Calculated properties

SiMe4 adsorbed on bare monoclinic HfO2(-111), undissociated, 0.76 molecules/nm²; RPBE-D3//r²SCAN+rVV10 (remark: not checked against measurements); adsorption energy, defined as E(adsorbate/surface) − E(surface) − E(free adsorbate): -0.56 eV
α-cristobalite SiO2(101) with 4.9 Q³ silanols/nm², Al atom (in AlCl3HHfO2; bonded to 2 O, and to 2 O of the surface) of the adsorbed product of the step Al-O-H* + HfCl4 → Al-O-HfCl3* + HCl (earlier: AlMe3 monomer binds at O-H and loses Me as CH4, then H2O replaces the grafted group's Me with OH, releasing CH4 (twice)), areal coverage of 0.61 per square nanometer; r²SCAN ΔSCF on r²SCAN+rVV10 geometries (remark: its lab check passed, but had no case like this; its calibration, in a metal, may not carry over; the product may have lower forms); binding energy E_b of the aluminum 2p3/2 level with respect to the vacuum level of the surface without adsorbates (calibrated to one measured line): 80.24 eV
interstitial S inside the layer in free-standing monolayer TiS3; rev-vdW-DF2 (remark: the same atoms are lower as another defect; such values missed their lab check); ε(2+/1+) − E_v: -0.57 eV; E_c − ε(2+/1+): 0.87 eV; (+2/+1) charge transition level relative to the vacuum level: -6.15 eV
third transition state for Si–N bond breaking in silicon nitride wet etching by aqueous HF (cluster model Si(NH2)(OH)2-NHSiH3), 3 further explicit waters, etchant at 1 mol/L, associative path; at this point: 2 H transfers; ωB97M-V/SMD//B3LYP-D4; WBI of the Si–N bond to the leaving group: 0.45; IAO charge on the central Si atom: 1.88 e; intrinsic atomic orbital (IAO) charge of the departing nitrogen: -0.94 e
monoclinic ZrO2 (space group P21/c), Si on Zr's site next to interstitial O, charge 0, at a 3-fold site of O, C1 symmetry; HSE06 at r²SCAN's lattice (remark: the structure may be metastable in r2SCAN); d(O–O) at the defect: 1.422 angstrom; smallest bond length r(Si–O) at the defect centre: 1.656 angstrom
AlH(CH3)2* dissociation to Al(CH3)2* + H* over Cu-precovered (21.9 nm⁻²), Al-terminated θ-CuAl2(001), slab cell with a surface area of 1.46 nm²; optB88-vdW//rev-vdW-DF2 (remark: the same calculation in rev-vdW-DF2 missed its lab check on clean surfaces' barriers; the layer has a lower arrangement that the search missed; the barrier may be too high, as the path starts above the reactants' lowest state; the surface itself rearranges; counts from the reactant's rearranged layer; the layer is metastable; the top lies below the separated reactants or products); saddle-point energy with respect to the gaseous reactant: -1.77 eV; ΔΔE_TS (covered − clean, each vs. gas phase): -0.63 eV
amorphous In-Ga-Zn-O (In:Ga:Zn = 3:1:2), In atom (neighbours O at 2.10, 2.12, 2.17 and 2.33 Å; H at 1.85 Å; nearest metal In at 3.04 Å; 1.85 Å from the defect) at an O vacancy holding one H (charge +1; as H on metal; the missing O was bonded to 1 In and 3 Zn; nearest metals Zn at 2.0 Å, In at 2.1 Å, Zn at 2.4 Å, Zn at 2.5 Å and Zn at 3.4 Å); r²SCAN ΔSCF (remark: not checked against measurements; a learned potential made the glass; without the cell's charged background, about 0.2 eV higher per unit of positive charge); In 3d BE shift vs. mean In BE of the defect-free film: 0.22 eV
the gas-phase dissociative ionization e⁻ + TeHEt → TeEt + H⁺ + 2 e⁻; r²SCAN-D4//ωB97X-D3(BJ) (remark: not checked against measurements); thermochemical threshold at 0 K: 16.27 eV